Computed values

Q: What does HSE06 give for the Rh_Al defect in α-aluminum(III) oxide in No. 167 (charge +1, spin 1/2, about C1 symmetry, nucleus: Al with 6 O at 1.82 to 2.05 Å, 2.7 Å from the atom with the most spin) (remark: the isotropic part lacks core polarization)?
A: The isotropic ²⁷Al hyperfine coupling a is 6.50 MHz and the axial ²⁷Al hyperfine coupling b (A∥ = a + 2b) is 1.33 MHz.

Task: estimate the PBEsol on HSE06 geometries result for the Sc_Al–Ca_Al center in wurtzite aluminium nitride in No. 186 (charge 0, spin 1/2, about C1 symmetry, nucleus: Al with 4 N at 1.85 to 1.90 Å, 1.9 Å from the atom with the most spin) (remark: the isotropic part lacks core polarization).
Answer: isotropic ²⁷Al hyperfine coupling a -19.8 MHz and axial ²⁷Al hyperfine coupling b (A∥ = a + 2b) 0.47 MHz